TiGeO2 (P63/mmc) by r2SCAN+U -> average volume per atom 15.5 Å³ per atom
V5O8 (Pbca) by r2SCAN+U -> average volume per atom 9.9 Å³ per atom
CoFe3Ge4 (R3) by DFT (r2SCAN) -> average volume per atom 12.7 Å³ per atom
TcMo4O14 (R-3m) by r2SCAN+U -> average volume per atom 14.8 Å³ per atom